Relaxed structures from a DFT study of a recoiling N atom in GaN (P63mc); wurtzite structure, bonded to 4 Ga, 192-atom cell at 0 K, 32° from pointing at a bonded neighbour, on a line that passes 1.0 Å from the Ga atom 1.6 Å ahead

They can include metastable forms, forms that only their symmetry keeps from distorting, and reference structures, such as a clean host or a free molecule. Many lattices were held, and may come from another functional. Learned potentials proposed many of the starting structures, and made any amorphous part.

A supercell after a recoil (96 Ga and 96 N atoms), relaxed in r2SCAN:
192
Lattice="4.7818 8.2823 -10.3832 -4.7818 -8.2823 -10.3832 -4.7818 13.8038 0" pbc="T T T"
Ga -1.595 4.578 -20.744
N -0.216 1.828 -18.769
N -1.608 4.591 -18.791
N -3.189 7.343 -18.791
N -4.773 10.107 -18.791
N -3.179 12.908 -18.767
Ga -0.03 3.655 -18.153
Ga -1.596 6.425 -18.156
Ga -3.179 9.185 -18.159
Ga -4.777 11.943 -18.151
Ga -1.717 0.873 -18.117
Ga -3.413 14.719 -18.083
N -1.608 0.88 -16.165
N -3.174 3.645 -16.196
N 0.024 3.649 -16.205
N -4.772 6.412 -16.191
N -1.581 6.41 -16.204
N -6.367 9.176 -16.195
N -3.173 9.175 -16.204
N 0.017 9.163 -16.196
N -4.772 11.934 -16.192
N -1.579 11.93 -16.183
N -3.203 14.678 -16.151
Ga -4.771 4.565 -15.561
Ga -1.587 4.577 -15.56
Ga -3.171 7.337 -15.57
Ga 0.022 7.317 -15.574
Ga -4.766 10.091 -15.565
Ga -1.574 10.084 -15.556
Ga -1.584 15.588 -15.552
Ga -1.588 -0.964 -15.542
Ga -3.191 1.81 -15.534
Ga -0.011 1.805 -15.53
Ga 1.614 4.566 -15.549
Ga -6.365 7.339 -15.549
Ga -3.174 12.838 -15.533
N -3.19 -3.713 -13.603
N -4.777 -0.953 -13.59
N -1.594 -0.96 -13.587
N -3.187 1.81 -13.585
N -0.003 1.812 -13.583
N -4.768 4.559 -13.614
N -1.583 4.57 -13.606
N 1.601 4.566 -13.597
N -6.354 7.342 -13.59
N -3.16 7.339 -13.621
N 0.017 7.326 -13.615
N -4.766 10.098 -13.61
N -1.585 10.093 -13.599
N 1.603 10.092 -13.594
N -3.179 12.854 -13.582
N 0.01 12.851 -13.583
N -1.586 15.613 -13.597
Ga -4.783 0.889 -12.956
Ga -1.598 0.883 -12.954
Ga -3.177 3.654 -12.952
Ga -4.74 6.401 -12.997
Ga -1.578 6.415 -12.966
Ga 1.605 6.411 -12.962
Ga -6.367 9.198 -12.974
Ga -3.18 9.172 -12.963
Ga 0.007 9.167 -12.968
Ga -4.775 11.931 -12.956
Ga -1.587 11.932 -12.951
Ga -3.182 14.7 -12.951
Ga 0.006 14.696 -12.952
Ga -1.585 17.457 -12.957
Ga -3.19 -1.882 -12.948
Ga -6.362 3.663 -12.947
Ga 0.005 3.653 -12.949
Ga -7.953 6.425 -12.942
Ga 1.602 11.933 -12.946
N -4.711 6.38 -11.073
N -4.768 -4.629 -10.963
N -6.376 -1.869 -11.003
N -3.184 -1.88 -10.986
N -4.774 0.889 -11
N -1.582 0.877 -10.998
N -3.167 3.638 -11.001
N 0.012 3.644 -10.998
N -6.36 3.658 -10.99
N -7.932 6.43 -10.988
N -1.565 6.406 -11.013
N 1.615 6.41 -11.006
N -6.369 9.232 -11.023
N -3.18 9.168 -11.002
N 0.01 9.166 -11.01
N 3.204 9.174 -11
N -4.762 11.937 -11.002
N -1.584 11.93 -10.996
N 1.601 11.93 -10.993
N -3.177 14.698 -10.999
N 0.004 14.695 -10.999
N -1.58 17.461 -11.002
N 0.023 20.233 -10.982
Ga -6.287 7.371 -10.467
Ga -4.782 -0.951 -10.365
Ga -1.578 -0.964 -10.361
Ga -6.358 1.818 -10.354
Ga -3.171 1.798 -10.363
Ga 0.007 1.802 -10.356
Ga -4.757 4.572 -10.365
Ga -1.581 4.57 -10.364
Ga 1.603 4.571 -10.366
Ga -3.164 7.323 -10.365
Ga 0.022 7.327 -10.369
Ga 3.202 7.34 -10.355
Ga -4.766 10.099 -10.361
Ga -1.581 10.087 -10.366
Ga 1.604 10.085 -10.36
Ga -3.173 12.857 -10.36
Ga 0.006 12.854 -10.358
Ga -1.588 15.622 -10.361
Ga 1.594 15.62 -10.363
Ga 0.015 18.385 -10.365
Ga -4.757 -6.475 -10.319
Ga -3.18 -3.724 -10.298
Ga -7.942 4.599 -10.346
N -5.808 7.49 -8.636
N -4.783 -0.954 -8.412
N -1.606 -0.987 -8.405
N -6.369 1.83 -8.399
N -3.176 1.786 -8.409
N -0.002 1.793 -8.4
N -4.738 4.529 -8.407
N -1.575 4.555 -8.406
N 1.597 4.56 -8.407
N -3.09 7.316 -8.406
N 0.03 7.329 -8.41
N 3.182 7.329 -8.397
N -7.282 7.886 -8.446
N -1.609 10.1 -8.409
N 1.523 10.1 -8.407
N -4.748 10.175 -8.401
N -3.168 12.882 -8.404
N 0.001 12.864 -8.403
N -1.585 15.626 -8.405
Ga -3.217 -1.997 -7.837
Ga -4.776 0.884 -7.771
Ga -1.6 0.859 -7.768
Ga -3.154 3.614 -7.764
Ga 0.007 3.636 -7.762
Ga -6.361 3.68 -7.754
Ga -1.538 6.392 -7.763
Ga 1.6 6.397 -7.766
Ga -3.182 9.157 -7.774
Ga -0.035 9.166 -7.763
Ga -1.592 11.939 -7.768
Ga 1.584 11.934 -7.767
Ga -4.756 11.985 -7.75
Ga -3.174 14.712 -7.757
Ga 0.004 14.703 -7.763
Ga -1.584 17.463 -7.769
Ga -4.645 6.343 -7.737
Ga -6.21 9.204 -7.654
N -3.171 -1.9 -5.846
N -1.579 0.874 -5.809
N -3.169 3.633 -5.805
N 0.008 3.636 -5.807
N -4.761 6.388 -5.792
N -1.576 6.396 -5.801
N 1.601 6.405 -5.809
N -3.174 9.167 -5.81
N 0.003 9.165 -5.804
N -4.756 11.94 -5.796
N -1.584 11.93 -5.811
N -3.172 14.695 -5.801
N -6.321 9.177 -5.748
Ga -1.584 -0.967 -5.181
Ga -3.167 1.794 -5.164
Ga 0.012 1.797 -5.159
Ga -4.76 4.547 -5.151
Ga -1.58 4.556 -5.159
Ga 1.595 4.567 -5.175
Ga -3.168 7.328 -5.168
Ga 0.011 7.325 -5.165
Ga -1.58 10.092 -5.166
Ga -3.165 12.858 -5.152
Ga -4.731 10.113 -5.129
N -1.584 -0.953 -3.219
N 0.01 1.812 -3.2
N -1.583 4.566 -3.199
N -3.182 7.335 -3.211
N -4.765 10.107 -3.185
N -1.589 10.1 -3.21
N -3.173 12.864 -3.201
Ga -1.587 0.89 -2.569
Ga 0.012 3.65 -2.552
Ga -1.592 6.41 -2.572
Ga -3.177 9.176 -2.565
Ga -4.768 11.953 -2.553
N -3.173 9.179 -0.611
